Computed values

We ran r2SCAN on digenite (Cu9S5) and found that its number of 3d electrons per copper atom in filled states is 9.8, its normalized first moment of the occupied Cu 3d projected density of states about EF is -2.44 eV, its number of 3p electrons per sulfur atom in filled states is 5.0 and its normalized first moment of the occupied S 3p projected density of states about EF is -4.81 eV.
When Tl2NpTe2O8 (No. 2) is calculated with r2SCAN+U, the max. atomic-sphere spin moment ms is 0.83 μ_B.
When ZrRuSb (No. 216) is calculated with r2SCAN (remark: metallic, and in good metals electrons carry most of the heat), the electronic part of the thermal conductivity at 300 K derived from the electrical resistivity via the W–F law is 12 W m-1 K-1, the Pugh ratio (K/G) is 2.99, the speed of longitudinal sound waves is 5.08 km s⁻¹, the transverse wave speed cT is 2.44 km s⁻¹, the average elastic wave velocity vm is 2.75 km s⁻¹, the Debye temperature (ΘD) is 296 K and the minimum phonon thermal conductivity is 0.73 W m-1 K-1.
We ran r2SCAN on Rb2Cu3PdF12 (No. 166) and found that its energy separation to the next valence band of the same spin is 0.00 eV.